t-HfO2(001) on rhombohedral GeTe(11-20) by r²SCAN+rVV10 with HSE06 band edges → valence offset (film less substrate) -4.43 eV, conduction offset (film less substrate) 1.17 eV